Computed values

crystal & symmetry & case & method & remark & result \\
\hline
β-Si3N4(0001) with 6.0 OH and 6.0 NH per nm² & - & etch step (*N)2(*NH)Si(OH) + H2O(g) → (*N)2Si(OH)2···*NH2 (H2O adding across the Si-N back bond (to *NH)), 1.50 nm² cell & r²SCAN+rVV10 & this method missed its lab check on barriers; the surface is metastable, as it has a lower form & activation barrier relative to the adsorbed reactants 2.00 eV; E(TS) − E(separated reactants) 1.37 eV; reverse barrier height 0.48 eV \\
gaseous AuCl(PH3)⁺ & - & doublet, cation of: chloro(phosphine)gold & ωB97X-D3(BJ) & - & zero-point energy 0.768 eV; highest vibrational frequency in the harmonic approximation 2566 1/cm \\
amorphous-phase InGaZnO$_{4}$ & - & O atom (bonded to 3 In; 3.42 Å from the defect) at an O vacancy holding one H (charge +1; as H on metal; the missing O was bonded to 3 In and 1 Zn; nearest metals Zn at 1.8 Å, In at 2.1 Å, In at 2.4 Å, In at 2.5 Å and Ga at 3.6 Å) & r2SCAN & such values missed their lab check; a learned potential made the glass & C_Q(¹⁷O) 4.73 MHz; asymmetry η$_{Q}$ of the quadrupole coupling tensor 0.54 \\
Co(OH)$_{2}$ + O channel of gas-phase CoO(OH)$_{2}$ dissociation & - & - & CCSD(T)//ωB97X-D3(BJ) & not checked against measurements; some of this molecule's thresholds have a large triples correction & ΔE$_{diss}$(0 K) 2.61 eV \\
uncovered (0001) face of cobalt & - & surface Co atom (bonded to 9 Co, and to 2 C and O of the adsorbate; 0.1 Å above the adsorbate-free surface's top heavy atom) beside intact adsorbed acetylacetone (enol), coverage 1.19 per nm² & r²SCAN on r²SCAN+rVV10 geometries & - & ground-state Bader charge of Co 0.14 e; Bader charge on core-ionised Co, counting the hole's positive charge 0.02 e; spin magnetic moment localised on the cobalt site in the ground state (GS) 1.59 μB; on-site spin magnetic moment μ$_{s}$ of Co (XPS final state, with core hole) 0.28 μB \\
adsorbate-free α-Al$_{2}$O$_{3}$(0001) & - & ordered monolayer of the amine C4H11N (R-NH2 → RNH2*, R = butyl), 5.11 molecules per nm², 1 per cell & rev-vdW-DF2 & - & n(gauche) for the tail bonds 0 per cell; average number of bonds anchoring the adsorbate to the surface 1 per molecule; N(molecule)–Al(surface) bond length 2.03 angstrom \\
ZB indium arsenide & - & P interstitial ($\mathrm{P_{i}}$), with the pure elements as reservoirs & rev-vdW-DF2 with HSE06 band edges & a lower state may be missing; not checked against measurements & E$_{form}$ (E$_{F}$ at midgap) 2.19 eV; most stable charge state with the Fermi level at midgap 1 e \\
amorphous Ta2O5 with 4.7 OH per nm² & - & MoO2Cl2 adsorbed on a full inhibitor layer of acetic acid (bound by AcOH + OH* → C2H3O2* + H2O; 3.9 per nm²), less one molecule per cell,, 1.27 nm² cell & transition-state theory on rev-vdW-DF2//r²SCAN+rVV10 & not checked against measurements; one patch of a glass that a learned potential made; the slab has a lower form; with estimated vibrations & Arrhenius parameter E$_{a}$ of molecular desorption at 400 °C 1.44 eV; log10 of the rate constant for non-dissociative desorption in s⁻¹ at 250 °C 4.9; log10 of the rate constant for non-dissociative desorption in s⁻¹ at 400 °C 8.0; log10 of the rate constant for non-dissociative desorption in s⁻¹ at 550 °C 10.0 \\
gas-phase reaction AlEt3 → AlEt2 + Et & - & - & PBE0-D3(BJ) & not checked against measurements & bond dissociation enthalpy at 298 K 302.2 kJ mol⁻¹; entropy of reaction at 298 K and 1 bar 187 J/(mol K) \\
rutile tin dioxide & P4$_{2}$/mnm & N on the O site ($\mathrm{N_{O}}$), neutral, 1 unpaired electron, averaged over directions & PBEsol (partly with r²SCAN force constants) + T-matrix and Boltzmann transport & the same calculation in r2SCAN missed its lab check; leaves out scattering by the defect's spin or reorientation & k$_{L}$ (300 K, defect conc. 1e17 cm⁻³) 38.4 W m⁻¹ K⁻¹; phononic thermal conductivity at room temperature with 1 × 10¹⁸ defects per cubic centimeter 38.4 W m⁻¹ K⁻¹; κ$_{L}$ at room temperature with 1 × 10¹⁹ defects/cm³ 38.2 W m⁻¹ K⁻¹; phononic thermal conductivity at room temperature with 1 × 10²⁰ defects per cubic centimeter 36.7 W m⁻¹ K⁻¹; κ$_{L}$ at room temperature with 1 × 10²¹ defects/cm³ 28.1 W m⁻¹ K⁻¹ \\
gaseous RhH2Cl⁻ & - & doublet, anion of: chlorodihydridorhodium & ωB97X-D3(BJ) & - & Rh partial atomic charge (Hirshfeld) -0.10 e; Hirshfeld atomic charge of each H -0.17 e; Cl partial atomic charge (Hirshfeld) -0.57 e; Hirshfeld spin density on Rh 1.00; Hirshfeld spin density on each hydrogen atom 0.00; Hirshfeld spin density on Cl 0.01 \\
(101) face of alpha-cristobalite SiO$_{2}$ carrying 4.9 hydroxyls per square nanometre as single silanols & - & surface O atom (bonded to Si, and to Hf of the adsorbate; 0.3 Å below the adsorbate-free surface's top heavy atom) beside the adsorbed product of the step O-Hf(NEt2)3* + NH3 → O-Hf(NH2)(NEt2)2* + HNEt2 (earlier: Hf(NEt2)4 binds at O-H and loses NEt2 as HNEt2), coverage 0.61 per nm² & PBEsol ΔSCF on r²SCAN+rVV10 geometries & its lab check passed, but had no case like this; the product may have lower forms & O 1s XPS peak position on a binding-energy scale zeroed at the adsorbate-free surface's vacuum level and calibrated with one measured line 536.40 eV; ΔBE(O 1s) vs. the substrate peak -1.54 eV \\
uncovered (110) face of tantalum & - & surface Ta atom (bonded to H and 10 Ta, and to O of the adsorbate; level with the adsorbate-free surface's top heavy atom) beside reacted H2O (split into OH (on Ta) and H (on Ta)), coverage 0.81 per nm² & r²SCAN+rVV10 & other products may be lower & bond distance R(Ta–H) 2.01 angstrom; smallest bond length d(Ta–Ta) 2.80 angstrom; Ta-Ta bond length (max) 3.32 angstrom; Ta(surface)-O(adsorbate) bond distance 2.22 angstrom \\
Ge(100)-(2×1), with one H on each dimer atom & - & band of the symmetric C-H stretch of CH3 bonded to N (6 modes per cell) at the reacting site after the step Ge-H* + Hf(NMe2)4 → Ge-Hf(NMe2)3* + HNMe2, 1.3 nm² cell & PBEsol & not checked against measurements; the product may have lower forms & IR intensity per cell with the field normal to the surface 70 km/mol \\
bare RuAl(110) & - & Zn atom (in CH3Zn; bonded to C, and to 2 Ru of the surface) of reacted ZnMe2 (split into CH3Zn (on Ru) and CH3 (on Al and Ru)), coverage 1.00 per nm² & RPBE ΔSCF on r²SCAN+rVV10 geometries & not checked against measurements; other products may be lower & core-level Zn 2p3/2 binding-energy shift (relative to Zn bonded to 2 C in gaseous ZnMe2, after adding the adsorbate-free surface's work function) -3.09 eV \\
Si-doped antipolar orthorhombic Pbca HfO$_{2}$ with 6.25% of the cation sites occupied by Si & - & clamped to the polar phase's (111) plane at +3% biaxial strain, in its own lowest orientation, one quasi-random Hf30Si2O64 cell & LDA & not checked against measurements & total energy minus that of the monoclinic film 78.5 meV per formula unit \\